Computed values

Formula; Symmetry; Theory; Number of electrons in occupied 6s states per Tl atom; Thallium 6s band centre (filled states only, valence band top at zero) [eV]; Number of electrons in occupied 6p states per Tl atom; Thallium 6p band centre (filled states only, valence band top at zero) [eV]; Number of electrons in occupied 2p states per O atom; Oxygen 2p band centre (filled states only, valence band top at zero) [eV]
Tl2SrO4; Pnma; r2SCAN; 0.8; -5.15; 0.7; -2.69; 5.0; -1.84